Q: What does SCAN give for Ta2Cu3 (P4/nmm)?
A: The reflectance (589 nm) is 56.46 %, the real refractive index (589 nm) is 2.127, the imaginary refractive index (589 nm) is 3.124, the real refractive index (193 nm) is 1.453 and the imaginary refractive index (193 nm) is 2.348.

Task: estimate the r2SCAN result for Ca2IrInO6 (C2/m).
Answer: reflectance (589 nm) 27.07 %, real refractive index (589 nm) 2.767, imaginary refractive index (589 nm) 0.993, real refractive index (193 nm) 1.944 and imaginary refractive index (193 nm) 1.136

Task: estimate the HSE06+BSE result for tetragonal AlLa2LuO6 (I4/m, no. 87).
Answer: reflectance (589 nm) 12.55 % and real refractive index (589 nm) 2.097

Q: What does SCAN+rVV10 give for trigonal HfNbPtS6 (P3m1, no. 156) (uniaxially strained by +2% along [11-20])?
A: The reflectance (589 nm) is 35.58 %, the real refractive index (589 nm) is 3.726, the imaginary refractive index (589 nm) is 0.895, the real refractive index (193 nm) is 2.304 and the imaginary refractive index (193 nm) is 1.753.

Task: estimate the rMS-RPBEl result for trigonal AcAgO6S (P312, no. 149).
Answer: reflectance (589 nm) 35.23 %, real refractive index (589 nm) 0.894, imaginary refractive index (589 nm) 1.391, real refractive index (193 nm) 1.981 and imaginary refractive index (193 nm) 0.269

Q: What does r2SCAN give for rhombohedral Pb3S4Se4W (R3m, no. 160) (in the WSn3S4Se4 lattice)?
A: The reflectance (589 nm) is 43.71 %, the real refractive index (589 nm) is 2.364, the imaginary refractive index (589 nm) is 2.341, the real refractive index (193 nm) is 1.743 and the imaginary refractive index (193 nm) is 2.462.

Q: What does BEEF-vdW give for monoclinic Mg3O8Si2Sn (C2/m, no. 12)?
A: The reflectance (589 nm) is 11.80 %, the real refractive index (589 nm) is 2.047, the imaginary refractive index (589 nm) is 0.000, the real refractive index (193 nm) is 1.814 and the imaginary refractive index (193 nm) is 0.468.

Q: What does r2SCAN give for tetragonal Al2CoCu (I4/mmm, no. 139)?
A: The reflectance (589 nm) is 40.15 %, the real refractive index (589 nm) is 2.895, the imaginary refractive index (589 nm) is 2.044, the real refractive index (193 nm) is 1.540 and the imaginary refractive index (193 nm) is 2.428.

Task: estimate the PBEsol result for tetragonal AsCsN2Zn4 (P4/mmm, no. 123).
Answer: reflectance (589 nm) 35.90 %, real refractive index (589 nm) 3.831, imaginary refractive index (589 nm) 0.751, real refractive index (193 nm) 1.385 and imaginary refractive index (193 nm) 1.577

Q: What does PBEsol give for Zn2CuGaSe4 (Amm2)?
A: The reflectance (589 nm) is 27.57 %, the real refractive index (589 nm) is 3.083, the imaginary refractive index (589 nm) is 0.596, the real refractive index (193 nm) is 1.806 and the imaginary refractive index (193 nm) is 2.411.

Q: What does r2SCAN+rVV10 give for rhombohedral Al3As5BIn (R3m, no. 160)?
A: The reflectance (589 nm) is 32.18 %, the real refractive index (589 nm) is 3.597, the imaginary refractive index (589 nm) is 0.288, the real refractive index (193 nm) is 1.418 and the imaginary refractive index (193 nm) is 2.739.

Task: estimate the PBEsol result for tetragonal Mg7MnO8 (P4/mmm, no. 123) (uniaxially strained by -1% along [110]).
Answer: reflectance (589 nm) 9.227 %, real refractive index (589 nm) 1.873, imaginary refractive index (589 nm) 0.003, real refractive index (193 nm) 2.005 and imaginary refractive index (193 nm) 0.489

Task: estimate the OFR2 result for covellite CuS.
Answer: reflectance (589 nm) 20.67 %, real refractive index (589 nm) 2.538, imaginary refractive index (589 nm) 0.529, real refractive index (193 nm) 2.102 and imaginary refractive index (193 nm) 1.475

Task: estimate the TM result for tetragonal Fe4GaTi3 (P4/mmm, no. 123).
Answer: reflectance (589 nm) 58.73 %, real refractive index (589 nm) 5.206, imaginary refractive index (589 nm) 3.456, real refractive index (193 nm) 1.058 and imaginary refractive index (193 nm) 2.308

Task: estimate the PBEsol result for chalcopyrite CuInS2 (I-42d, no. 122) (+3% [100] uniaxial strain, lateral dimensions fixed).
Answer: reflectance (589 nm) 29.00 %, real refractive index (589 nm) 2.887, imaginary refractive index (589 nm) 1.075, real refractive index (193 nm) 2.165 and imaginary refractive index (193 nm) 1.795
Experiment gives unstrained CuInS2 (chalcopyrite, I-42d) a refractive index of 2.6.

Q: What does r2SCAN give for trigonal Mn8ReW3 (P3m1, no. 156) (remark: doubtful: two programs disagree under PBEsol)?
A: The reflectance (589 nm) is 67.90 %, the imaginary refractive index (589 nm) is 4.577 and the imaginary refractive index (193 nm) is 2.758.

Task: estimate the PBEsol result for tetragonal Ag2CdSnTe4 (I-42m, no. 121) (uniaxially strained by +1% along [001]).
Answer: reflectance (589 nm) 30.51 %, real refractive index (589 nm) 3.234, imaginary refractive index (589 nm) 0.830, real refractive index (193 nm) 1.204 and imaginary refractive index (193 nm) 2.011

Q: What does PBEsol give for monoclinic Cu2O4PdPt (P2/m, no. 10) (uniaxially strained by -3% along [001]) (remark: doubtful)?
A: The reflectance (589 nm) is 66.62 %, the real refractive index (589 nm) is 1.185 and the imaginary refractive index (589 nm) is 3.070.

Q: What does r2SCAN give for Nb7Pb (I4/mmm)?
A: The reflectance (589 nm) is 58.97 %, the real refractive index (589 nm) is 3.019, the imaginary refractive index (589 nm) is 3.644, the real refractive index (193 nm) is 1.158 and the imaginary refractive index (193 nm) is 2.751.

Q: What does r2SCAN give for tetragonal CoGa2MgSr (P4/mmm, no. 123)?
A: The reflectance (589 nm) is 49.14 %, the real refractive index (589 nm) is 4.227, the imaginary refractive index (589 nm) is 2.434, the real refractive index (193 nm) is 1.198 and the imaginary refractive index (193 nm) is 1.963.

Q: What does rev-vdW-DF2 give for orthorhombic SSn (Amm2, no. 38)?
A: The reflectance (589 nm) is 50.24 %, the real refractive index (589 nm) is 4.789, the imaginary refractive index (589 nm) is 2.232, the real refractive index (193 nm) is 1.095 and the imaginary refractive index (193 nm) is 1.956.
In experiments on SSn (orthorhombic), the refractive index is 3.6 (single crystal, infrared, extrapolated to zero wavelength, excluding lattice and free-carrier parts, infrared reflection).

Task: estimate the r2SCAN result for tetragonal GaMg4Sn5 (P4/mmm, no. 123) (uniaxially strained by +2% along [110]).
Answer: reflectance (589 nm) 72.01 %, real refractive index (589 nm) 2.442, imaginary refractive index (589 nm) 4.801, real refractive index (193 nm) 0.234 and imaginary refractive index (193 nm) 2.055

Q: What does optPBE-vdW give for Mg5La (P4/mmm)?
A: The reflectance (589 nm) is 77.48 %, the real refractive index (589 nm) is 1.696, the imaginary refractive index (589 nm) is 4.781, the real refractive index (193 nm) is 0.280 and the imaginary refractive index (193 nm) is 1.379.

Task: estimate the HSE06+BSE result for SrPdH6 (R-3m) (on the lattice of SrNiH6).
Answer: reflectance (589 nm) 23.70 % and real refractive index (589 nm) 2.897